protolytic ligand substitution of NbCl5(g) with (CH3)3CNH2(g) that produces Nb((CH3)3CNH)Cl4(g) and releases HCl(g)
functional: PW6B95-D3(BJ)//ωB97X-D3(BJ)
remark: the same calculation in ωB97M-V missed its lab check on activation energies
activation enthalpy at 298 K (from separated reactants, singlet path): 30.1 kJ/mol

IrF6* dissociation to IrF5* + F* at the (111) surface of iridium
functional: harmonic transition-state theory on rev-vdW-DF2
remark: this method missed its lab check on barriers
log10 of the forward rate constant in s⁻¹ (200 °C): 10.6
log10 of the forward rate constant in s⁻¹ (300 °C): 10.9
log10 of the forward rate constant in s⁻¹ (400 °C): 11.2
log10 of the backward rate constant in s⁻¹ (300 °C, per site at unit coverages): 4.1
log10 of the reaction probability per collision from the gas (300 °C): 0.0

CH3C(CH2)N/MoSi2(10-11) (hexagonal phase, Si termination)
functional: RPBE//rev-vdW-DF2
remark: the same calculation in rev-vdW-DF2 missed its lab check
formation energy (against CH4(g), NH3(g) and H2(g)): 3.44 eV

gaseous Rh(dmae)2⁻, singlet, anion of: bis(2-dimethylaminoethoxo)rhodium
functional: ωB97X-D3(BJ)
Rh-O distance (center to ligand): 2.092 Å
Rh-N distance (center to ligand): 2.099 Å
N-Rh-N angle: 179 degrees
smallest N-Rh-O angle: 85 degrees
largest N-Rh-O angle: 95 degrees
O-Rh-O angle: 180 degrees